crystal	symmetry	case	method	result
orthorhombic Se5Sn2Y4	No. 71	wavelength: 555, thickness: 200	r2SCAN	yellowness b* -8; chroma C* 8; share of sunlight that a flat surface absorbs 62 %; transmittance of daylight through a film 200 nm thick 1 %; width of the hyperbolic range of photon energy 0.56 eV; contrast of the reflectance between polarisations at 555 nm 12 points
hexagonal Hf3MgN4	No. 194	wavelength: 633, thickness: 10	r2SCAN	yellowness b* 14; chroma C* 14; share of sunlight that a flat surface absorbs 55 %; transmittance of daylight through a film 10 nm thick 22 %; width of the hyperbolic range of photon energy 0.00 eV; contrast of the reflectance between polarisations at 633 nm 4 points
rock-salt TeY	-	wavelength: 633, thickness: 10	PBEsol	yellowness b* 1; chroma C* 23; share of sunlight that a flat surface absorbs 45 %; transmittance of daylight through a film 10 nm thick 73 %; width of the hyperbolic range of photon energy 0.00 eV; contrast of the reflectance between polarisations at 633 nm 0 points
La7Te8	Fm-3m	wavelength: 633, thickness: 10	r2SCAN+rVV10	yellowness b* -14; chroma C* 15; share of sunlight that a flat surface absorbs 63 %; transmittance of daylight through a film 10 nm thick 76 %; width of the hyperbolic range of photon energy 0.00 eV; contrast of the reflectance between polarisations at 633 nm 0 points
orthorhombic CRe8W	No. 31	wavelength: 633, thickness: 10	r2SCAN	yellowness b* 0.0; chroma C* 1; share of sunlight that a flat surface absorbs 38 %; transmittance of daylight through a film 10 nm thick 19 %; width of the hyperbolic range of photon energy 0.00 eV; contrast of the reflectance between polarisations at 633 nm 11 points
Ni4AlSi3	R3	wavelength: 1240, thickness: 10	r2SCAN	yellowness b* 1; chroma C* 2; share of sunlight that a flat surface absorbs 45 %; transmittance of daylight through a film 10 nm thick 18 %; width of the hyperbolic range of photon energy 0.00 eV; contrast of the reflectance between polarisations at 1240 nm 9 points
triclinic Mo8NO15	No. 1	wavelength: 555, thickness: 200	r2SCAN	yellowness b* -1; chroma C* 9; share of sunlight that a flat surface absorbs 61 %; transmittance of daylight through a film 200 nm thick 2 %; width of the hyperbolic range of photon energy 0.00 eV; contrast of the reflectance between polarisations at 555 nm 9 points
monoclinic Al2MgN11Zr7	No. 8	wavelength: 555, thickness: 200	PBEsol	yellowness b* -2; chroma C* 11; share of sunlight that a flat surface absorbs 61 %; transmittance of daylight through a film 200 nm thick 3 %; width of the hyperbolic range of photon energy 0.16 eV; contrast of the reflectance between polarisations at 555 nm 0 points
trigonal Mo3N6Sc2Zn	No. 156	wavelength: 633, thickness: 10	r2SCAN+rVV10	yellowness b* -5; chroma C* 5; share of sunlight that a flat surface absorbs 57 %; transmittance of daylight through a film 10 nm thick 41 %; width of the hyperbolic range of photon energy 0.00 eV; contrast of the reflectance between polarisations at 633 nm 3 points
hexagonal N6Nb5	No. 193	wavelength: 633, thickness: 10	PBEsol	yellowness b* 6; chroma C* 6; share of sunlight that a flat surface absorbs 50 %; transmittance of daylight through a film 10 nm thick 24 %; width of the hyperbolic range of photon energy 0.00 eV; contrast of the reflectance between polarisations at 633 nm 10 points
rhombohedral Te2Zr	No. 166	-	r2SCAN+D4	yellowness b* 13; least plasma energy over polarisations 0.64 eV; ratio of the second-greatest to the greatest of the three principal plasma energies 1; share of sunlight that a flat surface absorbs 59 %; plasmonic quality −ε1/ε2 at 633 nm 0.17; reflectance at 633 nm 48 %
Li10Ca9La6Mg4Au16Te15	P4/mmm	wavelength: 633, thickness: 10	r2SCAN	yellowness b* 34; chroma C* 35; share of sunlight that a flat surface absorbs 48 %; transmittance of daylight through a film 10 nm thick 61 %; width of the hyperbolic range of photon energy 0.04 eV; contrast of the reflectance between polarisations at 633 nm 32 points